First-principles data

Task: estimate the r2SCANh result for Ti₃La₂O₉ (C2/m, #12).
Answer: V/N 12.4 Å³/atom

Q: What does r²SCAN give for Ba4Ca2LaAgHf8O24 (Pm) (temperature: 300)?
A: The lattice thermal conductivity along the c axis at 300 K (BTE, r2SCAN) is 1.63 W/m·K.

Task: estimate the r2SCAN+rVV10 result for Cd₃O₂Se(010) (Cmcm, #63).
Answer: work function 4.98 eV

Q: What does PBEsol give for AlZnNi₃Ge₅(121) (Immm, #71) (non-spin-polarized)?
A: The surface energy is 1.04 J/m².

Task: estimate the HSE06 result for LiGeBO₃ (P6₃, #173).
Answer: magnetization M 0.00 μB/atom

Task: estimate the r²SCAN result for SrBa₂C₆F₅ (P6̄m2, #187).
Answer: minimum plasma energy over polarizations 0.09 eV, median-to-maximum ratio of the plasma frequencies along the three principal axes 1, solar-weighted absorptance of a planar surface 54 %, visible light transmission (VLT) at 10 nm film thickness 98 %, plasmonic FOM (−Re ε/Im ε) at 633 nm 0.00 and reflectivity at 633 nm 57 %

Task: estimate the ensemble Monte Carlo (on r2SCAN's valleys corrected by HSE06) result for silver gallium disulfide (Pmc2₁, #26) (bands: hse06, direction: fastest, kelvin: 300, field: 100, length: 50).
Answer: electron peak velocity v_peak 1.84 10⁷ cm/s, electric field to reach 90% of the maximum electron drift velocity 40 kV/cm, field Ep at the maximum of the electron velocity-field characteristic 53 kV/cm, relative decrease in electron velocity between the peak-velocity field and twice that field 24 %, electron drift velocity under an applied field of 100 kV/cm 1.44 10⁷ cm/s and electron ⟨E⟩ at 100 kV/cm 0.723 eV

Task: estimate the r2SCAN+rVV10 result for GaCsSb₄ (Pnma, #62).
Answer: V/N 35.3 Å³/atom

Task: estimate the PBEsol result for PdLiH₃ (Pm3̄m, #221).
Answer: V/N 8.3 Å³/atom

Q: What does r2SCAN+rVV10 give for the (321) surface of Cs3TlI4 (Im-3m)?
A: The surface energy is 0.22 J/m².

Q: What does r²SCAN give for CuLuO₂ (P6₃/mmc, #194)?
A: The average screening-induced shift of the oxygen 1s level is 1.52 eV.

Q: What does PBEsol give for BeMg₆B₂ (P31m, #157)?
A: The ΔEf is 0.07 eV per atom.

Task: estimate the r²SCAN result for Y4ZrIr2 (C2/c).
Answer: bulk modulus K 75 GPa

Task: estimate the r2SCAN+rVV10 result for ThNd (R3̄m, #166).
Answer: V/N 33.2 Å³/atom

Q: What does r²SCAN give for TaHfCeO₆ (P312, #149) (temperature: 300)?
A: The 4-phonon to total scattering rate ratio for heat-carrying modes (phonon BTE, r2SCAN, 300 K) is 5.1 % and the Λ50 at 300 K (phonon BTE, r2SCAN) is 28.3 nm.

Q: What does r²SCAN give for Co₂BeO₄ (P6₃mc, #186)?
A: The crystal density is 5.61 g/cm^3, the E_compound − E_competing phases is 13 meV/atom and the E_coh is 5.31 eV per atom.

Task: estimate the r²SCAN result for Be₆Ge₂SiO₁₂ (P1̄, #2) (temperature: 300).
Answer: r2SCAN-BTE phonon thermal conductivity at 300 K, maximised over all directions 41.04 W/m·K, isotopically pure average lattice thermal conductivity at 300 K (r2SCAN, BTE) 35.32 W/m·K, 4-phonon to total scattering rate ratio for heat-carrying modes (phonon BTE, r2SCAN, 300 K) 2.0 %, Λ50 at 300 K (phonon BTE, r2SCAN) 200.3 nm, κL along a at 300 K (BTE, r2SCAN) 30.83 W/m·K and b-axis lattice thermal conductivity at 300 K from the Boltzmann transport equation with r2SCAN 32.04 W/m·K

Task: estimate the r2SCAN+rVV10 result for Al₂CuRbTe₄ (Ama2, #40).
Answer: V/N 32.0 Å³/atom

Task: estimate the r2SCANh, of the electrons alone, at long wavelengths result for calcium metatantalate (P3̄1m, #162).
Answer: birefringence magnitude 0.307 and refractive index 1.949

Q: What does HSE06 with spin-orbit coupling where it matters, over all directions give for InAsSe3 (P3m1)?
A: The effective mass of electrons is 0.21 m₀.

Q: What does r2SCAN+DMFT at 600 K give for Ir₃TiO₈ (Immm, #71) (double counting: following, bands: r2scan, kelvin: 600)?
A: The relative change in ρ at one-tenth of the assumed scattering rate is 88 %.

Q: What does r²SCAN give for PbHgO3 (R-3c)?
A: The magnetization M is 0.00 μB/atom.

Q: What does r2SCAN+U give for BeCuO₂ (P4₂/mmc, #131)?
A: The maximum local magnetic moment is 0.65 μB, the magnetisation μ0M is 0.00 T and the FM stabilisation energy against the most favourable competing order is -11 meV per magnetic atom.

Q: What does r²SCAN give for Mg2Zn2RuMo5N10 (P63/mmc)?
A: The ΔEf is -0.56 eV per atom.

Q: What does r2SCAN+U give for Mg4VO5 (I4/m) (remark: without scattering by spins)?
A: The r2SCAN+U phonon thermal conductivity in the a direction at 300 K from Boltzmann transport theory is 33.13 W/m·K, the lattice thermal conductivity along the b axis at 300 K (BTE, r2SCAN+U) is 33.13 W/m·K, the phonon thermal conductivity in the c direction at 300 K from the BTE with r2SCAN+U force constants is 34.48 W/m·K, the r2SCAN+U Boltzmann-transport lattice thermal conductivity κl along the highest-κ direction at 300 K is 34.48 W/m·K and the average κL at 300 K without isotope scattering (r2SCAN+U, phonon BTE) is 35.34 W/m·K.

Q: What does r²SCAN give for Pd₃MgO₇ (P1̄, #2)?
A: The ΔEf is -0.88 eV per atom.

Q: What does DD-r2SCANH give for Al₂NdLaO₆ (R32, #155) (remark: 4f levels left out)?
A: The DD-r2SCANH minimum direct gap minus fundamental gap is 0.05 eV.

Q: What does r2SCAN+U give for Ni₃Zn₁₀O₁₆ (Pmn2₁, #31)?
A: The shear modulus G is 63 GPa and the E is 168 GPa.

Task: estimate the r²SCAN result for magnesium thioaluminate (I4̄, #82).
Answer: crystal density 2.21 g/cm^3, E_compound − E_competing phases 7 meV/atom and E_coh 4.35 eV per atom

Q: What does HSE06 give for Mo₃V₂O₁₄ (P3, #143)?
A: The calculated band gap is 3.18 eV.

Task: estimate the r²SCAN result for NiFeB₂(110) (P2₁/m, #11).
Answer: work function 5.27 eV

Task: estimate the r2SCAN+U result for V₃InO₉ (C2/c, #15).
Answer: calculated min. direct gap 3.13 eV and calculated fundamental gap including spin–orbit effects 3.10 eV